crystal, space group, system, theory, remark, result, observed
NbZrSiC, "P-6m2, hexagonal", -, LDA, -, volume 14 Å³ per atom, -
AgPd2SrBa, "C2, monoclinic", -, AM05, -, volume 25 Å³ per atom, -
lithium hafnium chloride (Li2HfCl6), "R-3, rhombohedral", uniaxial strain ∥ [11-20]: -1%, PET-OMat-S+D3(BJ) (machine-learned potential), -, "energy relative to the unstrained cell 0.312 meV/atom; uniaxial stress, positive in tension -0.458 GPa", -
Be3Mg3Se4Te2, "P3m1, trigonal", -, r2SCAN, -, lowest optical phonon at the zone centre (negative if imaginary) 28.80 cm⁻¹, -
Bi2AsSeS, "C2/m, monoclinic", -, TM, -, volume 26 Å³ per atom, -
Ag5Ti3, "Amm2, orthorhombic", -, HSE12, doubtful, volume 18 Å³ per atom, -
BiMgRb, "P4/nmm, tetragonal", -, PET-OMat-S (machine-learned potential), -, bulk modulus 18 GPa, -
GaW2P, "P4mm, tetragonal", -, PBEsol, -, elastic Debye temperature 440.3 K, -
WYO4, "Cmmm, orthorhombic", (001) plane strained biaxially by -3%, PBEsol, without LO-TO splitting, top optical phonon 851 cm⁻¹, -
ScCuSi, P63/mmc, "+1.6% biaxial strain in the (0001) plane, other dimensions held", r2SCAN, -, "density of states within about 0.2 eV of the Fermi level 0.387 states/eV per atom; energy relative to the unstrained cell 7.964 meV/atom; mean in-plane stress, positive in tension 4.905 GPa", -
Sn3CdZnO8, "Cm, monoclinic", -, HSE06, -, calculated smallest direct gap 2.988 eV, -
Cd2Pb3S2Se3, "R3m, rhombohedral", -, LDA, -, lowest optical phonon at the zone centre (negative if imaginary) 37.78 cm⁻¹, -
Li2Al2SeS3, C2, -, PBEsol, -, bulk modulus 45 GPa, -
Ta3As, "Pm-3n, cubic", -, revTPSS, -, energy of formation -0.2 eV per atom, -
NiPdHf, "I4mm, tetragonal", -, AM05, -, volume 15 Å³ per atom, -
SnCu4Sc, "F-43m, cubic", -, PET-MAD-S 1.6 (machine-learned potential), -, volume 15 Å³ per atom, -
Pd2LaMg2, "I4/mmm, tetragonal", -, r2SCAN, -, "resistivity times mean free path, ρλ (along c) 13.68 10⁻¹⁶ Ω m²", -
W2CrCN2, "C2, monoclinic", P = 5 GPa, HSE06, -, density of states within about 0.2 eV of the Fermi level 0.184 states/eV per atom; spin polarisation near the Fermi level 68.31 %; largest spin moment on one atom 2.242 μB, -
Ga3CuSc2, "P3m1, trigonal", -, vdW-DF2, -, density of states within about 0.2 eV of the Fermi level 0.232 states/eV per atom, -
anatase TiO2, I41/amd, -1% biaxial strain in the (100) plane, HSE06, -, calculated smallest direct gap 3.975 eV, "unstrained TiO2 (anatase, I41/amd): smallest direct gap 3.5 eV"
CuNi4Zr, "F-43m, cubic", -, MACE-MPA-0 (machine-learned potential), -, bulk modulus 182 GPa, -
WTaSi2As2, "P4mm, tetragonal", -, r²SCAN+SOC, -, density of states within about 0.2 eV of the Fermi level 0.263 states/eV per atom, -
Zn2Cu2CaBa, "P-3m1, trigonal", in the unit cell of BaCaAg2Zn2, HSE06, -, lowest optical phonon at the zone centre (negative if imaginary) 45.43 cm⁻¹, -
Rh3CoS8, "R-3m, rhombohedral", -, HSE06, -, calculated band gap 0.0 eV, -